Computed values

Formula & Functional & Transition-state Si–Br bond length for the bond being broken [Å] & Rigid-slab imaginary frequency at the first-order saddle point, given as a positive number [cm^-1] & Total net Bader charge of the adsorbed species in the TS geometry [e] & ZPE difference between transition state and initial state [eV] \\
\hline
SiBr$_2$Cl* → SiBrCl* + Br* on the Si-terminated C54-TiSi$_2$(111) surface & rev-vdW-DF2 & 3.08 & 32 & -0.74 & -0.01 \\
Br loss from SiH$_2$Br* to give SiH$_2$* and Br* on the Si-terminated (10$\bar{1}$1) facet of hexagonal-phase MoSi$_2$ & rev-vdW-DF2 & 2.92 & 70 & -0.42 & -0.01 \\